Computed values

## tetragonal NaLi$_2$TlTe$_3$ [P4/mmm]
LDA results
remark: doubtful
density of states within about 0.4 eV of the Fermi level: 0.434 states/eV per atom

## monoclinic niobium(IV) telluride, neutral V$_{Te}$ center (site 3 of 3), periodic cell with 27 atoms
PBEsol results
density of states within about 0.4 eV of the Fermi level: 0.532 states/eV per atom